{"compound": "AsFeTe", "space_group": "P2_1/c", "system": "at 300 K", "method": "DFT-r2SCAN", "lattice thermal conductivity within one 100 nm grain (a) [W/(m K)]": 8.5, "lattice thermal conductivity within one 100 nm grain (b) [W/(m K)]": 9.6, "lattice thermal conductivity within one 100 nm grain (c) [W/(m K)]": 9.6}
{"compound": "BaO9Si3Sn", "space_group": "P-6c2", "system": "at 300 K", "method": "DFT-r2SCAN", "lattice thermal conductivity within one 100 nm grain (a) [W/(m K)]": 1.9, "lattice thermal conductivity within one 100 nm grain (b) [W/(m K)]": 1.9, "lattice thermal conductivity within one 100 nm grain (c) [W/(m K)]": 3.3}
{"compound": "NiO6TiY2", "space_group": "P2_1/c", "system": "at 300 K", "method": "r2SCAN+U", "lattice thermal conductivity within one 100 nm grain (a) [W/(m K)]": 3.5, "lattice thermal conductivity within one 100 nm grain (b) [W/(m K)]": 3.5, "lattice thermal conductivity within one 100 nm grain (c) [W/(m K)]": 3.5}
{"compound": "Ca5MnSe6", "space_group": "C2/m", "system": "at 300 K", "method": "r2SCAN+rVV10", "lattice thermal conductivity within one 100 nm grain (a) [W/(m K)]": 3.0, "lattice thermal conductivity within one 100 nm grain (b) [W/(m K)]": 2.7, "lattice thermal conductivity within one 100 nm grain (c) [W/(m K)]": 3.1}
{"compound": "8H perovskite Ba4NaO12Ru3", "system": "at 300 K", "method": "DFT-r2SCAN", "lattice thermal conductivity within one 100 nm grain (a) [W/(m K)]": 1.7, "lattice thermal conductivity within one 100 nm grain (b) [W/(m K)]": 1.7, "lattice thermal conductivity within one 100 nm grain (c) [W/(m K)]": 1.1}
{"compound": "MgHgO2", "space_group": "R-3m", "system": "at 300 K", "method": "DFT-r2SCAN", "lattice thermal conductivity within one 100 nm grain (a) [W/(m K)]": 13, "lattice thermal conductivity within one 100 nm grain (b) [W/(m K)]": 13, "lattice thermal conductivity within one 100 nm grain (c) [W/(m K)]": 16}
{"compound": "LaB3O6", "space_group": "C2/c", "system": "at 300 K", "method": "DFT-r2SCAN", "lattice thermal conductivity within one 100 nm grain (a) [W/(m K)]": 5.7, "lattice thermal conductivity within one 100 nm grain (b) [W/(m K)]": 2.7, "lattice thermal conductivity within one 100 nm grain (c) [W/(m K)]": 2.7}
{"compound": "MgF2 (magnesium difluoride)", "space_group": "I4_1/amd", "system": "at 600 K", "method": "DFT-r2SCAN", "lattice thermal conductivity within one 100 nm grain (a) [W/(m K)]": 7.2, "lattice thermal conductivity within one 100 nm grain (b) [W/(m K)]": 7.2, "lattice thermal conductivity within one 100 nm grain (c) [W/(m K)]": 3.9}
{"compound": "AlBiO3", "space_group": "R-3", "system": "at 300 K", "method": "r2SCAN+rVV10", "lattice thermal conductivity within one 100 nm grain (a) [W/(m K)]": 9.5, "lattice thermal conductivity within one 100 nm grain (b) [W/(m K)]": 9.5, "lattice thermal conductivity within one 100 nm grain (c) [W/(m K)]": 1.3}
{"compound": "AlVO4", "space_group": "P-1", "system": "at 600 K", "method": "DFT-r2SCAN", "lattice thermal conductivity within one 100 nm grain (a) [W/(m K)]": 3.6, "lattice thermal conductivity within one 100 nm grain (b) [W/(m K)]": 3.3, "lattice thermal conductivity within one 100 nm grain (c) [W/(m K)]": 2.9}
{"compound": "MnGa2SeS3", "space_group": "P1", "system": "at 600 K", "method": "DFT-r2SCAN", "lattice thermal conductivity within one 100 nm grain (a) [W/(m K)]": 2.2, "lattice thermal conductivity within one 100 nm grain (b) [W/(m K)]": 2.3, "lattice thermal conductivity within one 100 nm grain (c) [W/(m K)]": 3.0}
{"compound": "MnO11Rb2U3", "space_group": "R-3c", "system": "at 600 K", "method": "r2SCAN+U", "lattice thermal conductivity within one 100 nm grain (a) [W/(m K)]": 1.3, "lattice thermal conductivity within one 100 nm grain (b) [W/(m K)]": 1.3, "lattice thermal conductivity within one 100 nm grain (c) [W/(m K)]": 1.3}
{"compound": "Al2P2Sr", "space_group": "P6_3/mmc", "system": "at 600 K", "method": "DFT-r2SCAN", "lattice thermal conductivity within one 100 nm grain (a) [W/(m K)]": 4.5, "lattice thermal conductivity within one 100 nm grain (b) [W/(m K)]": 4.5, "lattice thermal conductivity within one 100 nm grain (c) [W/(m K)]": 2.2}
{"compound": "BaMgO8S2", "space_group": "R-3", "system": "at 600 K", "method": "DFT-r2SCAN", "lattice thermal conductivity within one 100 nm grain (a) [W/(m K)]": 1.5, "lattice thermal conductivity within one 100 nm grain (b) [W/(m K)]": 1.5, "lattice thermal conductivity within one 100 nm grain (c) [W/(m K)]": 0.95}
{"compound": "2H-copper(I) ferrite", "space_group": "P6_3/mmc", "system": "at 300 K", "method": "r2SCAN+U", "lattice thermal conductivity within one 100 nm grain (a) [W/(m K)]": 8.4, "lattice thermal conductivity within one 100 nm grain (b) [W/(m K)]": 8.4, "lattice thermal conductivity within one 100 nm grain (c) [W/(m K)]": 17}
{"compound": "alpha-calcium chromite", "system": "at 300 K", "method": "r2SCAN+U", "lattice thermal conductivity within one 100 nm grain (a) [W/(m K)]": 14, "lattice thermal conductivity within one 100 nm grain (b) [W/(m K)]": 6.1, "lattice thermal conductivity within one 100 nm grain (c) [W/(m K)]": 14}